Computed values

An ordered monolayer of the phosphonic acid C12H27O3P (R-PO(OH)2 → RPO3* + H2, R = dodecyl) on clean silver (111) surface (4.63 × 10¹⁴ molecules/cm², 1 per cell) was studied in rev-vdW-DF2 (remark: this kind of calculation missed its lab check), where its film thickness from the topmost atom of the uncoated substrate to the topmost atom of the monolayer, ignoring hydrogen equals 14.9 Å.
Within rev-vdW-DF2, an ordered monolayer of the phosphonic acid C4H11O3P (R-PO(OH)2 → RPO3H* + H*, R = butyl, H* on a surface anion) on bare AlN(10-10) (2.59 molecules per nm², 2 per cell) (remark: this kind of calculation missed its lab check; protons moved, so the layer isn't quite the equation's product) is found to have a film thickness from the topmost atom of the uncoated substrate to the topmost atom of the monolayer, ignoring hydrogen of 4.4 Å.
Within rev-vdW-DF2, an ordered monolayer of the phosphonic acid C6H7O3P (R-PO(OH)2 → RPO3H* + H*, R = phenyl, H* on a surface anion) on bare RuO2(110) (3.4 molecules per nm², 2 per cell) (remark: this kind of calculation missed its lab check; r2SCAN+rVV10's magnetism here may be an artefact; without spin, though the layer may be magnetic) is found to have a film thickness from the topmost atom of the uncoated substrate to the topmost atom of the monolayer, ignoring hydrogen of 5.4 Å.
Within rev-vdW-DF2, an ordered monolayer of the amine C12H27N (R-NH2 → RNH2*, R = dodecyl) on clean β-Ga₂O₃ (010) surface (4.37 × 10¹⁴ molecules/cm², 3 per cell) (remark: this kind of calculation missed its lab check; includes a rearrangement of the surface) is found to have a film thickness from the topmost atom of the uncoated substrate to the topmost atom of the monolayer, ignoring hydrogen of 13.5 Å.
Within rev-vdW-DF2, an ordered monolayer of the alcohol C10H5F17O (R-OH → RO* + ½ H2, R = 1H,1H,2H,2H-perfluorodecyl) on bare Au(111) (2.75 molecules per nm², 1 per cell) (remark: this kind of calculation missed its lab check; without the herringbone reconstruction) is found to have a film thickness from the topmost atom of the uncoated substrate to the topmost atom of the monolayer, ignoring hydrogen of 11.7 Å.
An ordered monolayer of the amine C18H39N (R-NH2 → RNH2*, R = octadecyl) on uncovered (110) surface of TiO₂ with the rutile structure (5.23 × 10¹⁴ molecules/cm², 2 per cell) was studied in rev-vdW-DF2 (remark: this kind of calculation missed its lab check; sensitive to the slab's thickness; not every molecule is bonded to the surface), where its film thickness from the topmost atom of the uncoated substrate to the topmost atom of the monolayer, ignoring hydrogen equals 22.0 Å.
An ordered monolayer of the sulfonic acid C18H38O3S (R-SO3H → RSO3* + H*, R = octadecyl, H* on a surface anion) on alpha-phase Al₂O₃ with a clean exposed (11̄02) plane (2.74 × 10¹⁴ molecules/cm², 2 per cell) was studied in rev-vdW-DF2 (remark: this kind of calculation missed its lab check), where its film thickness from the topmost atom of the uncoated substrate to the topmost atom of the monolayer, ignoring hydrogen equals 13.7 Å.
An ordered monolayer of the aminosilane C12H29NSi (O-H* + R-SiMe2(NMe2) → O-SiMe2R* + HNMe2, R = octyl) on hydroxylated monoclinic-phase HfO₂ (1̄11) bearing 2.3/nm² terminal OH and 2.3/nm² bridging OH (2.29 × 10¹⁴ molecules/cm², 1 per cell) was studied in rev-vdW-DF2 (remark: this kind of calculation missed its lab check), where its film thickness from the topmost atom of the uncoated substrate to the topmost atom of the monolayer, ignoring hydrogen equals 6.3 Å.
Within rev-vdW-DF2, an ordered monolayer of the carboxylic acid C7H5F9O2 (R-COOH → RCOO* + ½ H2, R = 1H,1H,2H,2H-perfluorohexyl) on bare RuAl(110) (2.28 molecules per nm², 2 per cell) (remark: this kind of calculation missed its lab check; r2SCAN+rVV10's magnetism here may be an artefact) is found to have a film thickness from the topmost atom of the uncoated substrate to the topmost atom of the monolayer, ignoring hydrogen of 8.0 Å.
Within rev-vdW-DF2, an ordered monolayer of the amine C4H11N (R-NH2 → RNH2*, R = butyl) on bare WC(0001), ending in W (3.9 × 10¹⁴ molecules/cm², 2 per cell) (remark: this kind of calculation missed its lab check) is found to have a film thickness from the topmost atom of the uncoated substrate to the topmost atom of the monolayer, ignoring hydrogen of 5.8 Å.
An ordered monolayer of the alcohol C10H5F17O (R-OH → RO* + H*, R = 1H,1H,2H,2H-perfluorodecyl, H* on a surface anion) on clean wurtzite ZnO(101̄0) slab (2.98 × 10¹⁴ molecules/cm², 1 per cell) was studied in rev-vdW-DF2 (remark: this kind of calculation missed its lab check; protons moved, so the layer isn't quite the equation's product), where its film thickness from the topmost atom of the uncoated substrate to the topmost atom of the monolayer, ignoring hydrogen equals 11.9 Å.
Within rev-vdW-DF2, an ordered monolayer of the phosphonic acid C2H7O3P (R-PO(OH)2 → RPO3H* + ½ H2, R = ethyl) on clean iridium (111) surface (5.24 × 10¹⁴ molecules/cm², 1 per cell) (remark: this kind of calculation missed its lab check) is found to have a film thickness from the topmost atom of the uncoated substrate to the topmost atom of the monolayer, ignoring hydrogen of 5.4 Å.